formula  symmetry  functional  remark  result
ordered MgTe₀.₅S₀.₅  P-4m2  HSE06  -  energy of formation -1.25 eV/atom
Sr₂Cd₂Bi₃  C2/m  r²SCAN+rVV10  -  energy of formation -0.66 eV/atom
Ta₂Ir₂GaAs  I-42d  r2SCAN  -  energy of formation -0.68 eV/atom
EuCo₅  P6/mmm  r2SCAN  -  energy of formation 0.04 eV/atom
c-Zr3N4  I-43d  r2SCAN  -  energy of formation -1.75 eV/atom
LiV2Al2C  P63/mmc  r²SCAN+rVV10  the magnetic order is undecided  largest atomic moment 0.12 μB; magnetisation 0.08 T; size of the spin polarisation at Fermi level 3 %; lead of parallel spins over the best other order 4 meV per magnetic atom
BiAlS₃ (0 0 1) surface  P2₁/m  r²SCAN+rVV10  -  surface energy 0.12 J/m2
Na₂Ba₄C₁₂H₇  P-6m2  r²SCAN+rVV10  -  net moment 0.00 μB/atom